crystal, space group, theory, remark, formation energy [eV per atom]
TaMoN2, P-6m2, r2SCAN+SOC, doubtful: it includes the strain energy of another functional's geometry, -0.8